Calculated properties

| crystal | space group | case | theory | remark | result |
|---|---|---|---|---|---|
| tantalum nitride | P-6m2 | one S atom captured by the Ta monovacancy, vacancy creation plus S insertion beside 2 N, H2S dissociating to supply S and give off H2, removed Ta at the pure element's chemical potential | r²SCAN+rVV10 on rescaled r²SCAN geometries | not checked against measurements | solution energy (without zero-point energy) 6.56 eV; solution energy (with zero-point energy from r2SCAN) 6.47 eV |
| (110)-oriented silicon with hydrogen surface termination outside the reaction site | - | band of the rock of CH3 bonded to Si (mixed with the rock of CH3 bonded to Ga; 2 modes per cell) at the reacting site after the step Ga(CH3)3(g) → Ga(CH3)2* + CH3* (at two bonded surface atoms (bare Si and bare Si)), lateral cell size 1.3 nm² | r²SCAN+rVV10 | the product may have lower forms | harmonic wavenumber (intensity-weighted mean) 777 cm-1; harmonic wavenumber with D in place of H 612 cm-1 |
| product complex of the gas-phase abstraction Ni(tmeda)Cl2 + F → Ni(CH3N(CH2)CH2CH2N(CH3)CH3)Cl2 + HF | - | doublet; tmeda: tetramethylethylenediamine | PW6B95-D3(BJ)//ωB97X-D3(BJ) | not checked against measurements; spin-contaminated | enthalpy at 298 K relative to the separated reactants -270.7 kJ/mol |
| wurtzite GaN | P63mc | Ca on Ga's site next to P on N's site, net spin 1 μB at charge +2 and 0 μB at charge +1, in a metastable form at charge +1 | DD-r²SCAN | it has rearranged away from the named sites; one charge is never the lowest (negative U); such values missed their lab check | vertical emission energy if radiative (electron capture at charge +2) 1.91 eV; vertical photoionization energy (electron release from charge +1) 3.42 eV; vertical emission energy if radiative (hole capture at charge +1) 0.27 eV; vertical photoionization energy (hole release from charge +2) 1.78 eV |